First-principles data

At the DFT-r2SCAN level, Sc2RuAl4Ge2 (I4/mmm) shows a ΔEf of -0.67 eV/atom. At the DFT-r2SCAN level, Zr2Ni9Ge (P4/mmm, #123) shows a Drude plasma frequency of 2.11 eV, a root mean square (RMS) electron velocity on the Fermi surface of 3.58 ×10⁵ m/s, a ρλ of 40.8 ×10⁻¹⁶ Ω m², a plasma frequency along the direction where it is lowest of 1.62 eV, a largest principal plasma frequency of 2.32 eV and a product of bulk resistivity and mean free path (ρ0λ) along the optimal axis of 32.5 ×10⁻¹⁶ Ω m².